According to HISS, tetragonal NbPdGa (space group I4mm, no. 107) has a N(E) within ~0.2 eV of E_F of 0.316 states/eV per atom and a ⟨v_F⟩ of 6.181 10⁵ m/s.
According to PBEsol, a (110)-oriented tetragonal Zn3Al surface (space group P4/mmm, no. 123) (5.9 Å film) (remark: doubtful) has a N(E) within ~0.2 eV of E_F of 0.460 states/eV per atom.
According to WC, a (100)-oriented orthorhombic TiPdAu2 surface (space group Pmmn, no. 59) (4.7 Å film) has a N(E) within ~0.2 eV of E_F of 0.663 states/eV per atom.
At the r²SCAN level, a (110)-oriented cubic MgPtPdAl surface (space group F-43m, no. 216) (8.7 Å film) shows a N(E) within ~0.2 eV of E_F of 0.342 states/eV per atom.
According to PBEsol, the (11-20) surface of MoAs (space group P-6m2) (6.6 Å film) has a N(E) within ~0.2 eV of E_F of 0.823 states/eV per atom.
At the r²SCAN+SOC level, a (101)-oriented tetragonal TaRh surface (space group P4/mmm, no. 123) (9.1 Å film) (remark: doubtful: the cells may differ in a second way, such as a distortion that only some of them made, so their differences needn't come from the stated change) shows a N(E) within ~0.2 eV of E_F of 0.848 states/eV per atom.
At the PBEsol level, the (001) surface of ZrTaSi (space group I4/mmm) (14.6 Å film) (remark: doubtful) shows a N(E) within ~0.2 eV of E_F of 0.617 states/eV per atom.
At the LDA level, the (11-20) surface of Ir3Zn (space group P-6m2) (5.4 Å film) shows a N(E) within ~0.2 eV of E_F of 1.254 states/eV per atom.